DFT results

HSE06 gives Co incorporated on the Al sublattice in wurtzite AlN (P6<sub>3</sub>mc) (-1 charge state, S = 3/2, near-C3v symmetry) a net spin on all the Al atoms of 0.07 electrons, a net spin on all the Co atoms of 2.65 electrons and a net spin on all the N atoms of 0.28 electrons. DD-PBE0 on HSE06 geometries predicts that Ca on Al's site next to La on Al's site in alpha-Al2O3 (R-3c) (charge 0, spin 1/2, about C1 symmetry) has a net spin on all the Al atoms of -0.01 electrons, a net spin on all the Ca atoms of -0.01 electrons, a net spin on all the La atoms of 0.03 electrons and a net spin on all the O atoms of 0.99 electrons.